crystal	symmetry	case	functional	remark	result
diplatinum silicide (Pt2Si)	I4/mmm, tetragonal	rearranged defect that began as C on Pt's site	PBEsol + defect scattering theory	not checked against measurements; a host atom left its site as it relaxed	orientationally averaged specific residual resistivity (dilute limit) 20.7 μΩ cm per at.%
HfZrO4	Pc	La on Hf's site next to a vacancy of O, polar orthorhombic phase, Hf and Zr in alternate (001) planes, charge -1, on the O site with 2 Hf at 2.04 to 2.13 Å and 1 Zr at 2.17 Å, atom: O with 2 Zr at 2.10 to 2.24 Å, 1 Hf at 2.15 Å and 1 La at 2.47 Å, 2.5 Å from the defect	HSE06 ΔSCF on r2SCAN geometries	such values missed their lab check	ΔEB(O 1s) relative to the same site in the perfect lattice -0.55 eV; O 1s core-level shift with respect to the site-averaged pristine bulk value -0.31 eV
F-doped InGaZnO4 (R3m, 1% of O sites, 4.9×10²⁰ cm⁻³)	-	layered host with Ga and Zn in separate planes, neutral periodic dopants, site surrounded by 1 Ga and 3 Zn, undoped r2SCAN lattice kept, Wyckoff site symmetry 3m, no SOC	LAK on r2SCAN geometries	the same calculation in HSE06 missed its lab check; another form is close in energy, and other methods may prefer it	calculated host band gap change from the same number of free electrons alone (jellium countercharge, no dopant atoms) 0.006 eV; blue shift of the absorption edge of the undoped host at the same electron concentration in jellium 0.773 eV; conductivity effective mass of the undoped host with an equal electron concentration in jellium 0.359 mₑ; unscreened plasma energy Ep of the undoped host with an equal conduction-electron density on a uniform positive background 1.37 eV
CO2 adsorbed on Si-terminated Mo3Si(110) precovered with 17.0 O per nm²	-	slab cell with a surface area of 1.35 nm²	rev-vdW-DF2	this method missed its lab check on clean surfaces; the surface itself rearranges; the layer rearranges into a lower form than its reference; an adsorbed state may be short-lived; the layer has a lower arrangement that the search missed; the search may have missed a lower arrangement of the layer; may include a further rebuilding of the surface	energy of adsorption (negative = exothermic) -0.30 eV
dissociation of adsorbed CH3 into adsorbed CH2 and H on Ir(211) with 8.2 preadsorbed CH3 per nm²	-	slab cell with a surface area of 1.09 nm²	r2SCAN+rVV10//rev-vdW-DF2	the same calculation in rev-vdW-DF2 missed its lab check on clean surfaces' barriers; the layer rearranges into a higher form than its reference, and a lower one may exist; the barrier may be too high, as the path starts above the reactants' lowest state	activation energy of the reverse reaction from the separately adsorbed products 0.74 eV
Li/Ti co-substituted GaN in the layered hexagonal phase, kept flat, with cation-site fractions of 2.08% and 4.17%, respectively	-	fully relaxed Ga45Ti2LiN48 supercell, one special quasi-random structure	LDA	not checked against measurements	unit-cell parameter a 3.284 angstrom; c-axis length 4.647 angstrom
single Au adatom on 1.5% biaxially tensile-strained Cu(100)	-	-	transition-state theory on PBEsol with r2SCAN+rVV10's prefactor	not checked against measurements; the prefactor is assumed, and may be tenfold off	single-path rate of place exchange between adatom and surface atom at 25 °C 0.080 s⁻¹; single-path rate of place exchange between adatom and surface atom at 100 °C 40 s⁻¹; single-path rate of place exchange between adatom and surface atom at 250 °C 47000 s⁻¹; single-path rate of place exchange between adatom and surface atom at 400 °C 2.4e+06 s⁻¹
interstitial hydrogen in amorphous indium gallium magnesium oxide (In:Ga:Mg = 1:1:1)	-	154-atom supercell, sample 1	HSE06 (relaxed in HSE06) + transition-state theory with r2SCAN prefactors	a learned potential made the glass; the activation energy is too high, to judge by measurements on In-Ga-Zn oxides; corrected for the glass's own relaxation	log10 defect diffusivity (cm²/s), 100 °C, EF at conduction band minimum, trapping at q = -1 -18.8; log10 defect diffusivity (cm²/s), 200 °C, EF at conduction band minimum, trapping at q = -1 -14.9; log10 defect diffusivity (cm²/s), 300 °C, EF at conduction band minimum, trapping at q = -1 -12.4; log10 defect diffusivity (cm²/s), 400 °C, EF at conduction band minimum, trapping at q = -1 -10.7
(0001) face of hexagonal-phase La2O3 after hydroxylation, with OH at an areal density of 10.0 nm⁻²	-	I atom (in H2ISi; bonded to Si) of reacted SiH2I2 (split into H2ISi (on O) and I (on La)), areal coverage of 0.83 per square nanometer	PBEsol ΔSCF on r2SCAN+rVV10 geometries	its lab check passed, but had no case like this; one of several forms of this termination; the surface is metastable, as it has a lower form; other products may be lower; a little less sure, as it converged slowly	binding energy Eb of the iodine 3d5/2 level with respect to the vacuum level of the surface without adsorbates (calibrated to one measured line) 623.87 eV
reaction Ru(dmpd)2* + O* → Ru(dmpd)* + CH3C(CH2)CHC(CH3)CH2O* on Ru(10-11)	-	dmpd: 2,4-dimethylpentadienyl	RPBE//rev-vdW-DF2	the path may rise further; a lower path, on which other bonds change too, may exist; only an estimate, as no saddle converged	ETS − EIS, with the reactants adsorbed separately as the initial state 0.88 eV
wurtzite aluminum nitride	-	Cl_N center, spin-polarized, total moment 0 μB at charge state 0 and 1 μB at charge state -1	HSE06	such barriers missed their lab check, and real ones can be far lower	classical thermal barrier for electron capture from the 1D configuration-coordinate model, starting charge state 0 0.09 eV; Marcus barrier for electron capture in charge state 0 0.09 eV
aqueous cleavage of the Si-Ge bond of SiH-Ge at a corner of a ten-atom cage cut from silicon and capped with H, as on a (111) face, with Si elsewhere (a cluster model of SiGe) by F⁻	-	1 M etchant, 3 more waters treated explicitly, associative channel	r2SCAN-D4/SMD//B3LYP-D4	this method missed its lab check	relative Gibbs energy of the pre-reactive complex (25 °C, separated reactants as zero) 30.4 kJ/mol; free energy of the Si–F bond-forming transition state TS1 relative to the isolated reactants at 25 °C 53.6 kJ/mol; relative free energy ΔG of the adduct IM1 at 25 °C (separated reactants taken as zero) 43.3 kJ/mol; ΔG of the second intermediate vs. separated reactants (bond broken, new group bound to the center, 25 °C) 69.5 kJ/mol; Gibbs free energy of intermediate 3 (bond cleaved, new group on the central atom) relative to the separated reactants at 25 °C 83.0 kJ/mol; ΔG(isolated reactants → H-transfer TS4) at 25 °C 88.6 kJ/mol
bilayer of BiTeBr (Te-Bi-Br from the bottom) in AbC CaB stacking	-	stacking sequence read from the bottom up, capital letters denote anions	rev-vdW-DF2	not checked against measurements	potential step ΔV (upper minus lower vacuum) -1540.0 mV
carbon (C)	Fd-3m, cubic	Hg_C center, charge +1, spin 3/2, about Td symmetry, nucleus: Hg with 4 C at 1.94 Å, part of the defect, 1.94 Å from the atom with the most spin	HSE06	the isotropic part lacks core polarization	smallest-magnitude principal value of the ¹⁹⁹Hg hyperfine tensor -1251 MHz; Hg-199 hyperfine principal value with the intermediate modulus -1251 MHz; largest-magnitude principal value of the ¹⁹⁹Hg hyperfine tensor -1251 MHz
rutile germania	P42/mnm, tetragonal	Sc_Ge center, charge 0, spin 1/2, about Cs symmetry, nucleus: O with 3 Ge at 1.87 to 1.92 Å, 2.55 Å from the atom with the most spin, mean of 2 alike	HSE06	-	principal component of A(¹⁷O) with the smallest absolute value 2.86 MHz; principal component of A(¹⁷O) with the second-largest magnitude 3.27 MHz; ¹⁷O HFC principal value Aii (greatest in magnitude) -16.2 MHz; core-polarisation term of the isotropic ¹⁷O HFCC 5.01 MHz
thermal ALD of W on W(110) from WCl5, then SiH4	-	doses: 10 Pa for 2 s then 100 Pa for 10 s, with 5 s purges	a mean-field microkinetic model on optB88-vdW//rev-vdW-DF2 (worse than guessing on published processes)	this model missed its lab check; some by-products' volatility is assumed; no growth of W, with solid Si favoured; that may be false, as this functional puts deposition too far uphill	net growth per cycle (GPC) of W at 100 °C 0.12 atoms/nm²
(10-14) surface of CoCl2 with one extra CoCl2 unit	-	reaction Co(N2H4)2* + 2 Cl* → CoCl2(N2H4)2(g) at the added Co atom (originally bonded to 4 Cl), 1.49 nm² slab cell	HSE06-D3(BJ)//r2SCAN+rVV10	not checked against measurements; another spin state is close in energy	energy required for desorption of the etch product 2.44 eV
V2AlC	P63/mmc	Mn on Al's site	r2SCAN	-	μ(Mn) 3.58 μ_B; defect relaxation volume 1.1 Å^3; closest Mn-V contact 2.74 angstrom; closest Mn-Al contact 2.83 angstrom
stepped Pd(100) surface with a single Mo adatom at a close-packed step	-	-	PBEsol	the adatom is metastable, as it's lower once it enters or rearranges the surface	step attachment energy at the ascending step edge, relative to the terrace (negative if bound to the step) -0.495 eV
amorphous-phase La2Si2O7	-	reaction Si-O + HF → Si-F + H-O of one molecule with one Si-O bond, one typical site, d(Si–O) = 1.61 Å, ∠Si–O–X = 94°, 96° and 145° to this bond, attacked Si coordination 4 O, leaving O coordination 1 Si + 3 La	transition-state theory on r2SCAN+rVV10	not checked against measurements; a learned potential made the glass; other bonds change too; may be several orders of magnitude too high; the search is unsure in glasses with a metal; rough, as the saddle's unstable mode wasn't resolved; the attacked bond doesn't fully break; no tunnelling or back reaction	log₁₀ k_eff (effective rate per bond in s⁻¹, equilibrium with 1 bar gas, 25 °C) -8.3
Al(C2H5)2(acac) adsorbed on Al/Cu-terminated η2-CuAl(001) (axes b < c < a)	-	acac: acetylacetonate	rev-vdW-DF2	this method missed its lab check on binding energies	harmonic-oscillator adsorption free energy at 10 Pa, 200 °C -0.67 eV; harmonic-oscillator adsorption free energy at 10 Pa, 300 °C -0.32 eV; harmonic-oscillator adsorption free energy at 10 Pa, 400 °C 0.01 eV
a shorted capacitor of polar (Pca21) HfO2 (111) between Pd(111) electrodes	-	6 cation planes thick, fcc Pd strained to fit the film, abrupt single-domain model, polarization counted from cubic fluorite	LDA on r2SCAN+rVV10 geometries	not checked against measurements	out-of-plane electric field Ez inside the film (negative if antiparallel to P) -1.1 MV/cm
ZrO2(001) (monoclinic, hydroxylated, bridging OH at 7.5 nm⁻²)	-	surface O atom (bonded to 2 Zr, and to Zr of the adsorbate; 0.7 Å below the adsorbate-free surface's top heavy atom; one of 2 alike) beside the adsorbed product of the step O-H* + Zr(NMe2)4 → O-Zr(NMe2)3* + HNMe2, areal coverage of 0.93 per square nanometer	r2SCAN+rVV10	the product may have lower forms	shortest O-Zr bond distance 2.05 angstrom; largest bond length d(O–Zr) 2.17 angstrom; d(O–Zr_ads) 2.16 angstrom
ruthenium monosilicide (RuSi)	Pm-3m, cubic	Li diffusion by exchange with a vacancy, on the Ru sublattice, in a pair with one Ru vacancy	r2SCAN	not checked against measurements; an upper bound; sensitive to the numerical settings; activation energies built on it missed their lab check	Em (3D) 3.99 eV; peak energy of the highest impurity–vacancy exchange step, measured from the most strongly bound impurity–vacancy pair 1.76 eV
TiC	Fm-3m	interstitial Ar, Ar takes a site of C and pushes that atom out, under 1 bar of Ar, if no compound forms	PBEsol on rescaled r2SCAN geometries	not checked against measurements; the lowest interstitial has a host atom off its site, which may take a high barrier to reach	common logarithm of the equilibrium Ar-to-host atom ratio in solid solution at 100 °C -126.0; common logarithm of the equilibrium Ar-to-host atom ratio in solid solution at 400 °C -72.5; common logarithm of the equilibrium Ar-to-host atom ratio in solid solution at 800 °C -47.6
the aqueous half-reaction [Cu(NH3)5(H2O)]³⁺ + e⁻ ⇌ [Cu(NH3)5]²⁺ + H2O	-	-	r2SCAN-D4/SMD//B3LYP-D4 with 12 explicit outer waters	the method's mean absolute error on like measurements is 0.30 V	standard electrode potential vs SHE 1.33 V
WSe2	-	recoiling W atom, 2H polytype, bonded to 6 Se, 150-atom cell at 0 K, at r2SCAN+rVV10's lattice, kicked along [-1 0.52 0.48 0.11], 36° from pointing at a bonded neighbour, on a line that passes 0.9 Å from the W atom 3.2 Å ahead, one trajectory after a recoil of 51.4 eV	RPBE on r2SCAN geometries	not checked against measurements	excess energy of the relaxed damaged cell over the undamaged cell 6.65 eV
B3-type AlN with cation-site occupancies of 12.5% Mg and 12.5% Hf	-	fully relaxed Al36Mg6Hf6N48 supercell, one special quasi-random structure	HSE06 on r2SCAN+rVV10 geometries	not checked against measurements	energy above the wurtzite phase 41.8 meV per formula unit
hydroxylated anatase TiO2(001) surface (4.7 terminal OH/nm²)	-	surface Ti atom (bonded to 6 O; 1.6 Å below the adsorbate-free surface's top heavy atom) beside intact adsorbed HfCl4, areal coverage of 0.78 per square nanometer	HSE06 ΔSCF on r2SCAN+rVV10 geometries	its lab check passed, but had no case like this; the real surface's full reconstruction is left out; less sure, as electrons probably drifted into a level that the hole pulls down; less sure for a transition metal in a compound	XPS chemical shift of Ti 2p3/2 from the substrate component 0.23 eV
zinc-blende indium phosphide	F-43m, cubic	Mn_In center, charge -1, spin 5/2, about Td symmetry, nucleus: P with 4 In at 2.55 to 2.57 Å, 6.43 Å from the atom with the most spin, mean of 12 alike	HSE06	the isotropic part lacks core polarization	³¹P A-tensor principal component of least magnitude 2.82 MHz; intermediate-magnitude principal value of the ³¹P hyperfine tensor 2.88 MHz; ³¹P HFC Azz (principal value of largest magnitude) 4.10 MHz
the aqueous cleavage of the Ge-Cl bond of Ge(OH)3-Cl by HCl	-	3 further explicit waters, etchant at 1 mol/L, its parts already together, associative path	ωB97M-V/SMD//B3LYP-D4	this method missed its lab check; in ωB97M-V/SMD it lies below a neighboring minimum, so is no barrier from that side	free energy of the Ge–Cl bond-forming transition state TS1 relative to the isolated reactants at 25 °C 19.4 kJ/mol; Gibbs free energy change ΔG on going from the separated reactants to the second TS (Ge–Cl scission) at 25 °C 19.7 kJ/mol
CrF3(01-12) at its fivefold site	-	reaction Cr(hfac)* + 2 F* → Cr vacancy + CrF2(hfac)(g) at a top Cr atom (originally bonded to 5 F), 1.27 nm² cell	HSE06-D3(BJ)//r2SCAN+rVV10	not checked against measurements; includes a rearrangement of the surface	energy required for desorption of the etch product 6.60 eV